First-principles data

formula, space group, case, method, remark, result
Al3NiPt(11-20) surface, No. 156, slab thickness = 6.2 Å, DFT-PBE, -, average distance from each atom to its closest neighbor 2.470 Å; geometric slab thickness excluding atomic radii 4.242 Å; shortest interatomic contact 2.405 Å
O3SnZn(100) surface, No. 12, slab thickness = 19.0 Å, DFT-PBE, -, average distance from each atom to its closest neighbor 1.986 Å; geometric slab thickness excluding atomic radii 17.01 Å; shortest interatomic contact 1.927 Å
NaS4ScY2(010) surface, No. 12, slab thickness = 5.8 Å, DFT-PBE, -, average distance from each atom to its closest neighbor 2.625 Å; geometric slab thickness excluding atomic radii 4.118 Å; shortest interatomic contact 2.478 Å
α-Al2O3(0001) surface, No. 167, slab thickness = 8.7 Å, DFT-PBE, -, average distance from each atom to its closest neighbor 1.804 Å; geometric slab thickness excluding atomic radii 6.745 Å; shortest interatomic contact 1.702 Å
NiPdSi2, -, "film with its surfaces parallel to the (010) planes, about 12 Å thick, orientation given in the ordered crystal's axes, with iridium in place of the outermost palladium", DFT-PBEsol, -, average distance from each atom to its closest neighbor 2.303 Å; geometric thickness (center to center of the outermost atoms) 10.49 Å; substituent–host nearest-neighbor distance in the film 2.302 Å
CaCuP(11-20) surface, No. 194, slab thickness = 6.0 Å, DFT-PBEsol, -, average distance from each atom to its closest neighbor 2.435 Å; geometric slab thickness excluding atomic radii 4.175 Å; shortest interatomic contact 2.217 Å
ordered Al0.5Ga0.5As(110) surface, No. 123, slab thickness = 13.4 Å, DFT-PBE, -, average distance from each atom to its closest neighbor 2.618 Å; geometric slab thickness excluding atomic radii 11.03 Å; shortest interatomic contact 2.562 Å
ZrAgGe, I4/mmm, "(001) surface, 21.5 Å film", DFT-PBEsol, -, average distance from each atom to its closest neighbor 2.729 Å; geometric slab thickness excluding atomic radii 18.97 Å; shortest interatomic contact 2.707 Å
N2SiZn(11-20) surface, No. 160, slab thickness = 7.7 Å, DFT-PBE, -, average distance from each atom to its closest neighbor 1.771 Å; geometric slab thickness excluding atomic radii 6.913 Å; shortest interatomic contact 1.643 Å
TiVSi4, Amm2, "(010) surface, 3.4 Å film", DFT (LDA), -, average distance from each atom to its closest neighbor 2.418 Å; geometric slab thickness excluding atomic radii 2.772 Å; shortest interatomic contact 2.350 Å
ordered Sn0.5Ge0.5S2, No. 10, "2D sheet, 2-layer slab", PBE+D3(BJ), -, average distance from each atom to its closest neighbor 2.462 Å; geometric thickness (center to center of the outermost atoms) 8.700 Å; mean interlayer d-spacing 5.780 Å
Bi2In2Ni3(001) surface, No. 12, slab thickness = 10.5 Å, DFT-PBE, -, average distance from each atom to its closest neighbor 2.615 Å; geometric slab thickness excluding atomic radii 8.220 Å; shortest interatomic contact 2.590 Å
ordered Ga0.5Al0.5N(010) surface, No. 26, slab thickness = 5.5 Å, DFT-PBE, -, average distance from each atom to its closest neighbor 1.849 Å; geometric slab thickness excluding atomic radii 3.505 Å; shortest interatomic contact 1.834 Å
GeSi3O8, Immm, "(010) surface, 9.0 Å film", DFT-PBEsol, -, average distance from each atom to its closest neighbor 1.749 Å; geometric slab thickness excluding atomic radii 8.397 Å; shortest interatomic contact 1.678 Å
Cd2HgMgSe4(010) surface, No. 8, slab thickness = 8.6 Å, DFT-PBEsol, -, average distance from each atom to its closest neighbor 2.569 Å; geometric slab thickness excluding atomic radii 6.966 Å; shortest interatomic contact 2.522 Å
hcp Hf(10-10) surface, No. 194, slab thickness = 11.0 Å, DFT-PBEsol, -, average distance from each atom to its closest neighbor 3.052 Å; geometric slab thickness excluding atomic radii 8.906 Å; shortest interatomic contact 3.045 Å
Mo, -, "(110) film, about 9 Å thick, with Fe for the outermost Mo", DFT-PBE, -, average distance from each atom to its closest neighbor 2.518 Å; geometric thickness (center to center of the outermost atoms) 6.141 Å; substituent–host nearest-neighbor distance in the film 2.518 Å
CoO2Pd delafossite(11-20) surface, -, slab thickness = 8.4 Å, DFT-PBEsol, -, average distance from each atom to its closest neighbor 1.885 Å; geometric slab thickness excluding atomic radii 7.002 Å; shortest interatomic contact 1.825 Å
ordered Mg0.2Zn0.8Te(11-20) surface, No. 160, slab thickness = 8.7 Å, DFT-r2SCAN, -, average distance from each atom to its closest neighbor 2.616 Å; geometric slab thickness excluding atomic radii 7.364 Å; shortest interatomic contact 2.583 Å
FeSi-type AlPd(001) surface, -, slab thickness = 7.4 Å, DFT-PBE, -, average distance from each atom to its closest neighbor 2.561 Å; geometric slab thickness excluding atomic radii 5.580 Å; shortest interatomic contact 2.550 Å
Ni5Pd2(100) surface, No. 12, slab thickness = 12.5 Å, DFT (LDA), -, average distance from each atom to its closest neighbor 2.411 Å; geometric slab thickness excluding atomic radii 11.32 Å; shortest interatomic contact 2.312 Å
orthorhombic FeTe2(001) surface, -, slab thickness = 11.5 Å, DFT-PBEsol, doubtful, average distance from each atom to its closest neighbor 2.445 Å; geometric slab thickness excluding atomic radii 9.657 Å; shortest interatomic contact 2.374 Å
GaIr2Pb(11-20) surface, No. 187, slab thickness = 7.9 Å, DFT-PBE, -, average distance from each atom to its closest neighbor 2.554 Å; geometric slab thickness excluding atomic radii 6.146 Å; shortest interatomic contact 2.485 Å
Hf3S6Se2Sn, -, 2D sheet, DFT-PBE, -, average distance from each atom to its closest neighbor 2.586 Å; geometric thickness (center to center of the outermost atoms) 3.299 Å; lattice parameter a 7.429 Å; unit cell dimension b 12.82 Å; mean Sn–neighbor distance (6 nearest neighbors) 2.650 Å; mean Hf–neighbor distance (6 nearest neighbors) 2.594 Å